Simulation summary

| crystal | system | theory | remark | result |
|---|---|---|---|---|
| polar orthorhombic hafnium oxide | migration of the O vacancy, q=+2 | DFT-HSE06 | not checked against measurements | activation energy for one hop over the second-shortest distance (2.54 Å) 0.47 eV |
| 3C-silicon carbide | He<sub>i</sub> migration, q=0 | RPA+ on HSE06's orbitals | this method missed its lab check | energy barrier for migration in three dimensions 1.57 eV |